Crystal; Symmetry; System; Theory; Remark; Result; lab value
SnGe3; P63mc; +0.5% biaxial strain in the (0001) plane; GFN1-xTB (tight binding); -; lowest optical phonon at the zone centre (negative if imaginary) 29.41 cm⁻¹; -
CdSeTeZn; Pm; (001) plane strained biaxially by +2%; PET-MAD-S 1.6+D3(BJ) (machine-learned potential); -; volume 28.6 Å³/atom; -
B₂NSb; Imm2; -; rev-vdW-DF2; -; density of states within about 0.4 eV of the Fermi level 0.230 states/eV per atom; -
TiMoAgCu2; I4mm; -; r2SCAN meta-GGA; -; formation energy 0.19 eV/atom; -
HfS₈Ti₂Zr; Pmm2; -; DFT (PBEsol); -; formation energy -1.35 eV/atom; -
ZrSSe; -; sheet, on the lattice of TiSSe; optB88-vdW; doubtful; work function 5.64 eV; -
CdCu₂O₄Sn; P3̄m1; (0001) plane strained biaxially by +0.75%; DFT (PBEsol); doubtful: the average over energy may be far from the value at the Fermi level itself, and can even change the other way; density of states within about 0.2 eV of the Fermi level 0.435 states/eV per atom; -
GeSi9; R3m; +1.6% uniaxial strain along [0001]; Tersoff (force field); -; "energy relative to the unstrained cell 2.719 meV/atom; uniaxial stress, positive in tension 2.659 GPa"; -
PbSnTe₂; Pmma; (001) plane strained biaxially by -0.5%; r2SCAN meta-GGA; doubtful; density of states within about 0.2 eV of the Fermi level 0.069 states/eV per atom; -
bcc Fe; -; initial structure: Fmmm; revPBE; -; magnetic moment 2.19 μB/atom; saturation moment per atom 2.2 μB (bcc, 0 K)
Al₇Cu₄Ir; Pmmm; -; DFT (PBE); -; density of states within about 0.4 eV of the Fermi level 0.325 states/eV per atom; -
Cu₃Pd₃Sn₂; R3m; -; PET-OMat-S (machine-learned potential); -; bulk modulus 128 GPa; -